First-principles data

HSE06 + Boltzmann transport with a constant mean free path gives ScRh6P4 (P-6, #174) (cell and coordinates from the r²SCAN meta-GGA) (remark: the same calculation in r2SCAN missed its lab check; so anisotropic that a polycrystal's value can lie far from the mean) a normal Hall coefficient at 295 K (low field along a, negative for n-type conduction) of 1.55 ×10⁻¹⁰ m³/C, a weak-field ordinary Hall constant at 295 K for a c-axis field (positive if hole-like) of -5.20 ×10⁻¹⁰ m³/C and an orientationally averaged weak-field ordinary Hall coefficient at 295 K of -0.700 ×10⁻¹⁰ m³/C.

LAK + Boltzmann transport with a constant mean free path predicts that α-WB (I4_1/amd, #141) (cell and coordinates from the r²SCAN meta-GGA) (remark: the same calculation in r2SCAN missed its lab check) has a normal Hall coefficient at 295 K (low field along a, negative for n-type conduction) of -1.01 ×10⁻¹⁰ m³/C, a weak-field ordinary Hall constant at 295 K for a c-axis field (positive if hole-like) of -0.962 ×10⁻¹⁰ m³/C and an orientationally averaged weak-field ordinary Hall coefficient at 295 K of -0.998 ×10⁻¹⁰ m³/C.

HSE06 + Boltzmann transport with a constant mean free path gives K2SnBi (Pbcm, #57) (r2SCAN-optimized geometry with lattice parameters c < a < b) (remark: the same calculation in r2SCAN missed its lab check; without dispersion, so weakly bound layers or chains may lie too far apart; this method found a gap on its coarse mesh, which may be false; a component's sign depends on the scattering that is assumed; so anisotropic that a polycrystal's value can lie far from the mean; numerically unsure, as it hardly conducts in one direction) a normal Hall coefficient at 295 K (low field along a, negative for n-type conduction) of -59.6 ×10⁻¹⁰ m³/C, a weak-field ordinary Hall coefficient at 295 K with the magnetic field along the b axis of -135 ×10⁻¹⁰ m³/C, a weak-field ordinary Hall constant at 295 K for a c-axis field (positive if hole-like) of -710 ×10⁻¹⁰ m³/C and an orientationally averaged weak-field ordinary Hall coefficient at 295 K of -302 ×10⁻¹⁰ m³/C.

r²SCAN + Boltzmann transport with a constant mean free path predicts that CsCl-type CaHg (Pm-3m, #221) (cell and coordinates from the r²SCAN meta-GGA) (remark: this method missed its lab check; the mean Hall coefficient's sign depends on the scattering that is assumed; the bands' parts of the mean Hall coefficient nearly cancel, so unequal scattering could change even its sign) has a normal Hall coefficient at 295 K (low field, negative for n-type conduction) of 0.370 ×10⁻¹⁰ m³/C.

LAK + Boltzmann transport with a constant relaxation time predicts that Zr5AlPb3 (P6_3/mcm, #193) (cell and coordinates from the r²SCAN meta-GGA) (remark: the same calculation in r2SCAN missed its lab check on Hall coefficients for a constant mean free path; the mean Hall coefficient's sign depends on the scattering that is assumed; so anisotropic that a polycrystal's value can lie far from the mean) has a normal Hall coefficient at 295 K (low field along a, negative for n-type conduction) of -1.31 ×10⁻¹⁰ m³/C, a weak-field ordinary Hall constant at 295 K for a c-axis field (positive if hole-like) of 2.18 ×10⁻¹⁰ m³/C and an orientationally averaged weak-field ordinary Hall coefficient at 295 K of -0.145 ×10⁻¹⁰ m³/C.

HSE06 + Boltzmann transport with a constant relaxation time gives LuPdGa2 (Cmcm, #63) (at the r2SCAN equilibrium geometry, lattice constants ordered a < c < b) (remark: the same calculation in r2SCAN missed its lab check on Hall coefficients for a constant mean free path) a normal Hall coefficient at 295 K (low field along a, negative for n-type conduction) of 2.73 ×10⁻¹⁰ m³/C, a weak-field ordinary Hall coefficient at 295 K with the magnetic field along the b axis of 4.99 ×10⁻¹⁰ m³/C, a weak-field ordinary Hall constant at 295 K for a c-axis field (positive if hole-like) of 3.94 ×10⁻¹⁰ m³/C and an orientationally averaged weak-field ordinary Hall coefficient at 295 K of 3.89 ×10⁻¹⁰ m³/C.

PBEsol + Boltzmann transport with a constant mean free path predicts that TaNiGe (Pnma) (r2SCAN structure, axes b < a < c) (remark: the same calculation in r2SCAN missed its lab check; a component's sign depends on the scattering that is assumed) has a normal Hall coefficient at 295 K (low field along a, negative for n-type conduction) of 3.65 ×10⁻¹⁰ m³/C, a weak-field ordinary Hall coefficient at 295 K with the magnetic field along the b axis of 3.12 ×10⁻¹⁰ m³/C, a weak-field ordinary Hall constant at 295 K for a c-axis field (positive if hole-like) of 0.356 ×10⁻¹⁰ m³/C and an orientationally averaged weak-field ordinary Hall coefficient at 295 K of 2.38 ×10⁻¹⁰ m³/C.

HSE06 + Boltzmann transport with a constant mean free path gives Al (Fm-3m) (r2SCAN structure) (remark: the same calculation in r2SCAN missed its lab check) a normal Hall coefficient at 295 K (low field, negative for n-type conduction) of -0.413 ×10⁻¹⁰ m³/C.

r²SCAN + Boltzmann transport with a constant mean free path gives Lu3Pd4 (R-3) (r2SCAN structure) (remark: this method missed its lab check; the mean Hall coefficient's sign depends on the scattering that is assumed; the bands' parts of the mean Hall coefficient nearly cancel, so unequal scattering could change even its sign) a normal Hall coefficient at 295 K (low field along a, negative for n-type conduction) of 2.24 ×10⁻¹⁰ m³/C, a weak-field ordinary Hall constant at 295 K for a c-axis field (positive if hole-like) of 0.691 ×10⁻¹⁰ m³/C and an orientationally averaged weak-field ordinary Hall coefficient at 295 K of 1.73 ×10⁻¹⁰ m³/C.

HSE06 + Boltzmann transport with a constant relaxation time predicts that HfPdSi (Pnma, #62) (structure optimized with r2SCAN, axes chosen so that c > a > b) (remark: the same calculation in r2SCAN missed its lab check on Hall coefficients for a constant mean free path; its Fermi surface is small, so slight doping could change this greatly; the mean Hall coefficient's sign depends on the scattering that is assumed) has a normal Hall coefficient at 295 K (low field along a, negative for n-type conduction) of -19.7 ×10⁻¹⁰ m³/C, a weak-field ordinary Hall coefficient at 295 K with the magnetic field along the b axis of 79.8 ×10⁻¹⁰ m³/C, a weak-field ordinary Hall constant at 295 K for a c-axis field (positive if hole-like) of -1.03 ×10⁻¹⁰ m³/C and an orientationally averaged weak-field ordinary Hall coefficient at 295 K of 19.7 ×10⁻¹⁰ m³/C.

PBEsol + Boltzmann transport with a constant relaxation time gives La4MgIr (F-43m, #216) (cell and coordinates from the r²SCAN meta-GGA) (remark: the same calculation in r2SCAN missed its lab check on Hall coefficients for a constant mean free path) a normal Hall coefficient at 295 K (low field, negative for n-type conduction) of -9.58 ×10⁻¹⁰ m³/C.

HSE06 + Boltzmann transport with a constant relaxation time gives CaIn2 (P63/mmc) (r2SCAN structure) (remark: the same calculation in r2SCAN missed its lab check on Hall coefficients for a constant mean free path; the mean Hall coefficient's sign depends on the scattering that is assumed; so anisotropic that a polycrystal's value can lie far from the mean) a normal Hall coefficient at 295 K (low field along a, negative for n-type conduction) of 46.3 ×10⁻¹⁰ m³/C, a weak-field ordinary Hall constant at 295 K for a c-axis field (positive if hole-like) of 14.6 ×10⁻¹⁰ m³/C and an orientationally averaged weak-field ordinary Hall coefficient at 295 K of 35.7 ×10⁻¹⁰ m³/C.

HSE06 + Boltzmann transport with a constant mean free path gives La5Cu4P4O4Cl2 (I4/mmm) (r2SCAN structure) (remark: the same calculation in r2SCAN missed its lab check; a component's sign depends on the scattering that is assumed; may not be converged; so anisotropic that a polycrystal's value can lie far from the mean; numerically unsure, as it hardly conducts in one direction) a normal Hall coefficient at 295 K (low field along a, negative for n-type conduction) of 149 ×10⁻¹⁰ m³/C, a weak-field ordinary Hall constant at 295 K for a c-axis field (positive if hole-like) of 6.80 ×10⁻¹⁰ m³/C and an orientationally averaged weak-field ordinary Hall coefficient at 295 K of 102 ×10⁻¹⁰ m³/C.

r²SCAN + Boltzmann transport with a constant mean free path predicts that Na2AuSn3 (P6_3/mmc, #194) (cell and coordinates from the r²SCAN meta-GGA) (remark: this method missed its lab check; the mean Hall coefficient's sign depends on the scattering that is assumed; the bands' parts of the mean Hall coefficient nearly cancel, so unequal scattering could change even its sign) has a normal Hall coefficient at 295 K (low field along a, negative for n-type conduction) of -15.2 ×10⁻¹⁰ m³/C, a weak-field ordinary Hall constant at 295 K for a c-axis field (positive if hole-like) of 9.90 ×10⁻¹⁰ m³/C and an orientationally averaged weak-field ordinary Hall coefficient at 295 K of -6.86 ×10⁻¹⁰ m³/C.

LAK + Boltzmann transport with a constant relaxation time predicts that MgAuGa (P-62m, #189) (cell and coordinates from the r²SCAN meta-GGA) (remark: the same calculation in r2SCAN missed its lab check on Hall coefficients for a constant mean free path; the mean Hall coefficient's sign depends on the scattering that is assumed) has a normal Hall coefficient at 295 K (low field along a, negative for n-type conduction) of 0.750 ×10⁻¹⁰ m³/C, a weak-field ordinary Hall constant at 295 K for a c-axis field (positive if hole-like) of 3.67 ×10⁻¹⁰ m³/C and an orientationally averaged weak-field ordinary Hall coefficient at 295 K of 1.73 ×10⁻¹⁰ m³/C.

PBEsol + Boltzmann transport with a constant mean free path predicts that Ti2GeC MAX phase (cell and coordinates from the r²SCAN meta-GGA) (remark: the same calculation in r2SCAN missed its lab check; a component's sign depends on the scattering that is assumed) has a normal Hall coefficient at 295 K (low field along a, negative for n-type conduction) of -1.51 ×10⁻¹⁰ m³/C, a weak-field ordinary Hall constant at 295 K for a c-axis field (positive if hole-like) of -2.29 ×10⁻¹⁰ m³/C and an orientationally averaged weak-field ordinary Hall coefficient at 295 K of -1.77 ×10⁻¹⁰ m³/C.

HSE06 + Boltzmann transport with a constant relaxation time gives HfOsSi (Ima2, #46) (r2SCAN-optimized geometry with lattice parameters c < a < b) (remark: the same calculation in r2SCAN missed its lab check on Hall coefficients for a constant mean free path; so anisotropic that a polycrystal's value can lie far from the mean) a normal Hall coefficient at 295 K (low field along a, negative for n-type conduction) of 1.71 ×10⁻¹⁰ m³/C, a weak-field ordinary Hall coefficient at 295 K with the magnetic field along the b axis of 10.7 ×10⁻¹⁰ m³/C, a weak-field ordinary Hall constant at 295 K for a c-axis field (positive if hole-like) of -1.53 ×10⁻¹⁰ m³/C and an orientationally averaged weak-field ordinary Hall coefficient at 295 K of 3.62 ×10⁻¹⁰ m³/C.

PBEsol + Boltzmann transport with a constant relaxation time predicts that antiperovskite La3InN (cell and coordinates from the r²SCAN meta-GGA) (remark: the same calculation in r2SCAN missed its lab check on Hall coefficients for a constant mean free path; without dispersion, so weakly bound layers or chains may lie too far apart) has a normal Hall coefficient at 295 K (low field, negative for n-type conduction) of -0.029 ×10⁻¹⁰ m³/C.

PBEsol + Boltzmann transport with a constant mean free path predicts that Ti5Al2C3 MAX phase (cell and coordinates from the r²SCAN meta-GGA) (remark: the same calculation in r2SCAN missed its lab check; so anisotropic that a polycrystal's value can lie far from the mean) has a normal Hall coefficient at 295 K (low field along a, negative for n-type conduction) of -3.22 ×10⁻¹⁰ m³/C, a weak-field ordinary Hall constant at 295 K for a c-axis field (positive if hole-like) of 3.55 ×10⁻¹⁰ m³/C and an orientationally averaged weak-field ordinary Hall coefficient at 295 K of -0.962 ×10⁻¹⁰ m³/C.

r²SCAN + Boltzmann transport with a constant mean free path gives Na2Li5Sn4 (R-3m) (r2SCAN structure) (remark: this method missed its lab check; so anisotropic that a polycrystal's value can lie far from the mean; numerically unsure, as it hardly conducts in one direction) a normal Hall coefficient at 295 K (low field along a, negative for n-type conduction) of -0.766 ×10⁻¹⁰ m³/C, a weak-field ordinary Hall constant at 295 K for a c-axis field (positive if hole-like) of -5.25 ×10⁻¹⁰ m³/C and an orientationally averaged weak-field ordinary Hall coefficient at 295 K of -2.26 ×10⁻¹⁰ m³/C.

PBEsol + Boltzmann transport with a constant mean free path gives ZrCoP (Pnma) (r2SCAN structure, axes b < a < c) (remark: the same calculation in r2SCAN missed its lab check) a normal Hall coefficient at 295 K (low field along a, negative for n-type conduction) of -124 ×10⁻¹⁰ m³/C, a weak-field ordinary Hall coefficient at 295 K with the magnetic field along the b axis of 18.1 ×10⁻¹⁰ m³/C, a weak-field ordinary Hall constant at 295 K for a c-axis field (positive if hole-like) of 94.1 ×10⁻¹⁰ m³/C and an orientationally averaged weak-field ordinary Hall coefficient at 295 K of -3.83 ×10⁻¹⁰ m³/C.

r²SCAN + Boltzmann transport with a constant mean free path predicts that LaIr5 (P6/mmm, #191) (cell and coordinates from the r²SCAN meta-GGA) (remark: this method missed its lab check) has a normal Hall coefficient at 295 K (low field along a, negative for n-type conduction) of 1.31 ×10⁻¹⁰ m³/C, a weak-field ordinary Hall constant at 295 K for a c-axis field (positive if hole-like) of 2.03 ×10⁻¹⁰ m³/C and an orientationally averaged weak-field ordinary Hall coefficient at 295 K of 1.55 ×10⁻¹⁰ m³/C.

HSE06 + Boltzmann transport with a constant mean free path predicts that LiC6 (P6/mmm, #191) (cell and coordinates from the r²SCAN meta-GGA) (remark: the same calculation in r2SCAN missed its lab check; so anisotropic that a polycrystal's value can lie far from the mean) has a normal Hall coefficient at 295 K (low field along a, negative for n-type conduction) of -3.76 ×10⁻¹⁰ m³/C, a weak-field ordinary Hall constant at 295 K for a c-axis field (positive if hole-like) of -0.073 ×10⁻¹⁰ m³/C and an orientationally averaged weak-field ordinary Hall coefficient at 295 K of -2.53 ×10⁻¹⁰ m³/C.

HSE06 + Boltzmann transport with a constant mean free path predicts that LaAu2Si2 (I4/mmm, #139) (cell and coordinates from the r²SCAN meta-GGA) (remark: the same calculation in r2SCAN missed its lab check) has a normal Hall coefficient at 295 K (low field along a, negative for n-type conduction) of 4.17 ×10⁻¹⁰ m³/C, a weak-field ordinary Hall constant at 295 K for a c-axis field (positive if hole-like) of 2.08 ×10⁻¹⁰ m³/C and an orientationally averaged weak-field ordinary Hall coefficient at 295 K of 3.47 ×10⁻¹⁰ m³/C.